Computed values

wurtzite ZnO(10-10) hydroxylated to 3.0 terminal and 3.0 bridging OH plus 3.0 adsorbed H2O per nm², Al atom (in AlCl2; bonded to 2 Cl, and to 2 O of the surface) of the adsorbed product of the step O-H* + AlCl3 → O-AlCl2* + HCl, surface concentration Γ = 0.75 nm⁻² | r2SCAN+rVV10 (remark: the product may have lower forms) | bond length Al-Cl 2.14 Å | shortest bond length Al-O (to the surface) 1.76 Å | longest bond length Al-O (to the surface) 1.79 Å | height above the adsorbate-free surface's top heavy atom 0.2 Å